DFT results

Crystal; Theory; Remark; Allen-Feldman thermal conductivity at 300 K [W/(m K)]; Thermal diffusivity at 300 K [mm²/s]
a-Al0.46K0.25Si0.16Sr0.13O1.265; r2SCAN+rVV10; "a learned potential made the glass; this method failed its lab check; its conductivities tend to be low"; 0.698; 0.365